Calculated properties

formula	symmetry	functional	result
BiCdCaSrAs	No. 36	r2SCAN+rVV10	conduction-band density-of-states effective mass 0.26 m₀; electron effective density of states (Nc) at 300 K 3.3e+18 per cm³; energy separation to the next conduction band 0.23 eV; hole effective mass mp* 0.19 m₀; hole DOS mass mdh 0.26 m₀; valence-band effective DOS at 300 K 3.4e+18 per cm³
VCrRhIr	Pmmm	r²SCAN	magnetization M 0.00 μB/atom